Calculated properties

formula  method  remark  energy relative to the P212121 structure [meV/atom]
fluorite-type SiO$_2$  DFT-r2SCAN  doubtful: it includes the strain energy of another functional's geometry  1297